Lu2Ni2Al in Immm | r2SCAN | reflectivity at 450 nm 50 % | reflectivity at 550 nm 53 % | reflectivity at 633 nm 56 % | reflectivity at 650 nm 57 %